{"formula": "Mg6Se5Te", "sg": "C2/m", "xc": "r²SCAN", "transverse acoustic velocity vT in polycrystalline form [km s⁻¹]": 3.161, "Debye temperature ΘD from the average sound velocity [K]": 374.7}